First-principles data

According to Boltzmann equation in the hybrid HSE06, Al1 F2 O6 V3 [Pmmn, No. 59] has a share of the lattice thermal conductivity that is tunnelling between modes at 300 K by the Boltzmann equation in HSE06 of 2.76 % and a mean width of the phonons, as a share of their frequency, in HSE06 at 300 K of 1.0 %.